{"compound": "InSbS3", "space_group": "P21/m", "method": "strained cells' stresses (r²SCAN+rVV10)", "AMSET input longitudinal modulus [GPa]": 68}
{"compound": "CsAgCl4", "space_group": "C2/c", "method": "strained cells' stresses (r²SCAN+rVV10)", "AMSET input longitudinal modulus [GPa]": 21}
{"compound": "MgGeAs2", "space_group": "I-42d", "method": "strained cells' stresses (r²SCAN+rVV10)", "AMSET input longitudinal modulus [GPa]": 100}
{"compound": "ZnSnAsP", "space_group": "I2_12_12_1", "method": "strained cells' stresses (r²SCAN)", "AMSET input longitudinal modulus [GPa]": 120}
{"compound": "ZnInAsSe", "space_group": "R3m", "method": "strained cells' stresses (r²SCAN)", "AMSET input longitudinal modulus [GPa]": 96}
{"compound": "Ga2AlTe3", "space_group": "C2/m", "system": "temperature: 600, bands: hse06, carriers: holes, doping: 19", "method": "strained cells' stresses (r²SCAN)", "AMSET input longitudinal modulus [GPa]": 28}
{"compound": "cubic gallium monophosphide", "method": "strained cells' stresses (r²SCAN+rVV10)", "AMSET input longitudinal modulus [GPa]": 167}
{"compound": "BeSnP2", "space_group": "I-42d", "system": "temperature: 300, bands: hse06, carriers: holes, doping: 19", "method": "strained cells' stresses (r²SCAN)", "AMSET input longitudinal modulus [GPa]": 153}
{"compound": "CuZn3InS5", "space_group": "P1", "method": "strained cells' stresses (r²SCAN)", "AMSET input longitudinal modulus [GPa]": 118}
{"compound": "kesterite Ag2ZnSiS4", "method": "strained cells' stresses (r²SCAN+rVV10)", "AMSET input longitudinal modulus [GPa]": 94}
{"compound": "BaSe2S", "space_group": "P-42_1m", "method": "strained cells' stresses (r²SCAN)", "AMSET input longitudinal modulus [GPa]": 59}
{"compound": "Bi2Sb2Te3Se3", "space_group": "R3m", "method": "strained cells' stresses (r²SCAN+rVV10)", "AMSET input longitudinal modulus [GPa]": 59}
{"compound": "half-Heusler ScRhTe", "system": "temperature: 600, carriers: electrons, doping: 19", "method": "r²SCAN", "AMSET input longitudinal modulus [GPa]": 190}
{"compound": "CaCd2S3", "space_group": "Imm2", "method": "strained cells' stresses (r²SCAN+rVV10)", "AMSET input longitudinal modulus [GPa]": 68}
{"compound": "Sc2Se2S", "space_group": "C2/m", "method": "strained cells' stresses (r²SCAN)", "AMSET input longitudinal modulus [GPa]": 107}
{"compound": "Ba3GaN3", "space_group": "P6_3/m", "method": "strained cells' stresses (r²SCAN)", "AMSET input longitudinal modulus [GPa]": 74}